Computed values

formula, space group, case, functional, remark, result
β-silicon nitride, -, "B at an interstitial site (Bᵢ), atoms exchanged with reservoirs of the pure elements", HSE06, a lower state may be missing; an unsure finite-size correction; not checked against measurements, formation energy in the -5 charge state with the Fermi level at the valence band maximum 28.73 eV
HfZrO4, P21, "interstitial Ar, an ordered alloy, in the growth that favours it most, with chemical potentials relative to the elements of 0 eV for Ar", r²SCAN with HSE06 band edges, a lower state may be missing; the guest may have taken a host atom's site; not checked against measurements, formation energy in the +2 charge state with the Fermi level at the valence band maximum 3.72 eV
monoclinic zirconium dioxide, P2₁/c, "Gd on the Zr site (Gd(Zr)), dopant-favourable growth limit, (Δμ_Gd, Δμ_Zr) = (-7.91, -9.04) eV with respect to the elements", r²SCAN with HSE06 band edges, the guest's 4f shell is frozen; not checked against measurements, formation energy in the +1 charge state with the Fermi level at the valence band maximum 1.22 eV
tetragonal PbTiO3, P4mm, "K on Ti's site, in the growth that favours it most, with chemical potentials relative to the elements of -2.38 eV for K and -8.05 eV for Ti", r²SCAN with HSE06 band edges, not converged with the cell's size; not checked against measurements, formation energy in the -1 charge state with the Fermi level at the valence band maximum 5.02 eV; formation energy in the -3 charge state with the Fermi level at the valence band maximum 5.97 eV; E_form (EF at midgap) 1.39 eV